Computed values

Q: What does r2SCAN meta-GGA give for the Rh_Zn defect in sphalerite (zinc sulfide)?
A: The Rh–S nearest-neighbour bond length for charge +2 is 2.28 angstrom, the off-centre displacement of the Rh atom at charge +2 is 0.02 angstrom, the Rh–S nearest-neighbour bond length for charge +1 is 2.31 angstrom, the off-centre displacement of the Rh atom at charge +1 is 0.03 angstrom, the Rh–S nearest-neighbour bond length for charge 0 is 2.39 angstrom and the off-centre displacement of the Rh atom at charge 0 is 0.02 angstrom.

Task: estimate the r2SCAN with HSE06 band edges result for the Co_i defect in ordered Hf0.5Zr0.5O2 [Cmmm, No. 65] (remark: a lower state may be missing; less sure for a partly filled d or f shell; an unsure finite-size correction; the host's gap may be too narrow).
Answer: (4+/3+) CTL above the VBM 0.56 eV and (4+/3+) CTL below the CBM 4.73 eV